| crystal | symmetry | system | method | remark | result | experimental value |
|---|---|---|---|---|---|---|
| Ba2Ag2CS (11-20) surface | P-6m2 | 6.4 Å thick | LDA | - | density of states N(E) averaged over approximately E_F ± 0.2 eV 0.602 states/eV per atom | - |
| RbFeS2 (001) surface | C2/c | 7.2 Å thick | r2SCAN | - | density of states N(E) averaged over approximately E_F ± 0.2 eV 0.355 states/eV per atom; spin polarization near the Fermi level 81.69 %; largest on-site spin moment 2.864 μB | - |
| Fe3Ni2 | I4/mmm | - | PBE | - | density of states N(E) averaged over approximately E_F ± 0.2 eV 0.633 states/eV per atom; spin polarization near the Fermi level -42.30 %; largest on-site spin moment 2.688 μB | Fe0.6Ni0.4 (alloy, Fm-3m): ordered moment 2.44 μB (polycrystal, for Fe, 298 K, disordered, neutron scattering) |
| hexagonal close-packed Ru (10-10) surface | - | 7.0 Å thick | PBEsol | - | density of states N(E) averaged over approximately E_F ± 0.2 eV 1.381 states/eV per atom | - |
| PdZnAl4 (100) surface | I422 | 9.3 Å thick | r2SCAN | doubtful | density of states N(E) averaged over approximately E_F ± 0.2 eV 0.325 states/eV per atom | - |
| Ta3Ge2Si4 | - | (001) film, about 13 Å thick ({0001} on the underlying hexagonal axes) | PBE | - | density of states N(E) averaged over approximately E_F ± 0.2 eV 0.614 states/eV per atom | - |
| Fe3C | - | (100) slab, ≈8-Å-thick layer | PW91 | - | density of states N(E) averaged over approximately E_F ± 0.2 eV 0.988 states/eV per atom; spin polarization near the Fermi level -36.01 %; largest on-site spin moment 2.655 μB | - |
| PtAl | - | (001) slab, ≈10-Å-thick layer | WC | - | density of states N(E) averaged over approximately E_F ± 0.2 eV 0.297 states/eV per atom | - |
| B20 NiSi (001) surface | P213 | 8.9 Å thick | PBEsol | - | density of states N(E) averaged over approximately E_F ± 0.2 eV 0.311 states/eV per atom | - |
| Co3PdGe4 | C2/m | (100) surface, 17.3 Å film | PBE | - | density of states N(E) averaged over approximately E_F ± 0.2 eV 0.702 states/eV per atom | - |
| SiC | P63/mmc | - | PW91 | - | density of states N(E) averaged over approximately E_F ± 0.2 eV 0.123 states/eV per atom | - |
| SrHfZn2 | P4/mmm | (110) surface, 4.9 Å film | PBE | doubtful | density of states N(E) averaged over approximately E_F ± 0.2 eV 0.624 states/eV per atom | - |
| Ge4SiC3 (11-20) surface | P3m1 | 5.0 Å thick | PBE | - | density of states N(E) averaged over approximately E_F ± 0.2 eV 0.271 states/eV per atom | - |
| Li2ScAg2 | C2/m | (110) surface, 10.4 Å film | PBEsol | - | density of states N(E) averaged over approximately E_F ± 0.2 eV 0.561 states/eV per atom | - |
| Nb3CN2 | Immm | (010) surface, 8.9 Å film | PBE | - | density of states N(E) averaged over approximately E_F ± 0.2 eV 0.468 states/eV per atom | - |
| CoAl (10-10) surface | R-3m | 3.9 Å thick | PBE | - | density of states N(E) averaged over approximately E_F ± 0.2 eV 1.028 states/eV per atom; spin polarization near the Fermi level -48.02 %; largest on-site spin moment 1.385 μB | - |
| ScMnNi2P2 (010) surface | Pmc21 | 13.7 Å thick | r2SCAN | - | density of states N(E) averaged over approximately E_F ± 0.2 eV 0.540 states/eV per atom; spin polarization near the Fermi level 10.88 %; largest on-site spin moment 3.527 μB | - |
| La | - | (0001) slab, approx. thickness 9 Å, Y instead of the outermost La | PBE+SOC | - | density of states N(E) averaged over approximately E_F ± 0.2 eV 2.491 states/eV per atom | - |
| FeCoNi (100) surface | I4mm | 3.7 Å thick | PBEsol | - | density of states N(E) averaged over approximately E_F ± 0.2 eV 1.201 states/eV per atom; spin polarization near the Fermi level -73.86 %; largest on-site spin moment 2.845 μB | - |
| NiCuZn2 (110) surface | Pmmm | 8.3 Å thick | r2SCAN | doubtful | density of states N(E) averaged over approximately E_F ± 0.2 eV 0.390 states/eV per atom | - |
| VNbO4 | Imm2 | - | PBEsol | - | density of states N(E) averaged over approximately E_F ± 0.2 eV 0.244 states/eV per atom; spin polarization near the Fermi level 74.08 %; largest on-site spin moment 1.149 μB | - |
| NiRu | P4/mmm | - | RPBE | - | density of states N(E) averaged over approximately E_F ± 0.2 eV 1.310 states/eV per atom; Fermi velocity averaged over the Fermi surface 3.883 10⁵ m/s | - |
| L12 Zr3Al (111) surface | - | 10.1 Å thick | r2SCAN | - | density of states N(E) averaged over approximately E_F ± 0.2 eV 1.374 states/eV per atom | - |
| Ta2W (100) surface | Fmmm | 8.1 Å thick | PBEsol | - | density of states N(E) averaged over approximately E_F ± 0.2 eV 0.933 states/eV per atom | - |